Computed values

[HSE06 hybrid DFT] N on O's site with added F near the interface of amorphous Al2O3 on amorphous InGaZnO4, 0.2 Å into the amorphous InGaZnO4 from interface 1 (remark: one site in one model; its depth differs with its charge; this method missed its lab check): a_iso (14N, atom with the most spin, q = +1) = 28.2 MHz
[HSE06 hybrid DFT] N_O defect near the interface between amorphous SiO2 and the amorphous InGaZnO4 beneath it, 3.0 Å into the amorphous InGaZnO4 from interface 1, at a site bonded to 1 Ga + 1 In + 2 Zn (remark: one site in one model; this method missed its lab check): a_iso (14N, atom with the most spin, q = +2) = 36.7 MHz
[HSE06 hybrid DFT] Al-vacancy defect near the interface of pseudomorphically strained Al0.25Ga0.75N on GaN(0001), 3.5 Å into the Al0.25Ga0.75N from interface 2, the N face, (000-1), of GaN against Al0.25Ga0.75N, at a site bonded to 4 N (remark: one site in one model; this method missed its lab check): a_iso (14N, atom with the most spin, q = 0) = 12.8 MHz
[HSE06 hybrid DFT] N_O defect near the interface between amorphous HfO2 and the amorphous InGaZn4O7 beneath it, 0.8 Å into the amorphous InGaZn4O7 from interface 2, at a site bonded to 1 Hf + 1 In + 2 Zn (remark: one site in one model; this method missed its lab check): a_iso (14N, atom with the most spin, q = +2) = 40.9 MHz
[HSE06 hybrid DFT] an O vacancy with added N near the interface of amorphous HfO2 on amorphous InGa3Zn2O8, 1.4 Å into the amorphous InGa3Zn2O8 from interface 1 (remark: one site in one model; this method missed its lab check): a_iso (14N, atom with the most spin, q = 0) = 25.4 MHz
[HSE06 hybrid DFT] N on O's site near the interface of SiO2 on the polar faces of Al0.25Ga0.75N, 1.2 Å into the amorphous SiO2 from interface 2, the N face, (000-1), of Al0.25Ga0.75N against SiO2, at a site bonded to 2 Si (remark: one site in one model; this method missed its lab check): a_iso (14N, atom with the most spin, q = +2) = 31.4 MHz